Q: What does r²SCAN+rVV10 give for the polar Pca2₁ phase of HfO2 with 6.25 cat.% Lu and compensating vacancies on 1.56% of O sites ((001) layer strained biaxially by +2%, random alloy modelled by a single Hf30Lu2O63 SQS, no domain walls, long axis as 1 and polarization direction as 3, fluorite taken as the nonpolar reference) (remark: not checked against measurements)?
A: The stiffness tensor element c44 is 87 GPa, the stiffness tensor element c55 is 70 GPa and the stiffness tensor element c66 is 106 GPa.

Q: What does GGA-PBEsol give for polar orthorhombic (Pca21) Hf0.75Zr0.25O2 with Si on 3.12% of the cation sites (zero external stress, one Hf23Zr8SiO64 SQS supercell, one domain, index 1 for the long axis and 3 for the polar axis, pointing along P relative to fluorite) (remark: not checked against measurements)?
A: The stiffness tensor element c44 is 82 GPa, the stiffness tensor element c55 is 74 GPa and the stiffness tensor element c66 is 114 GPa.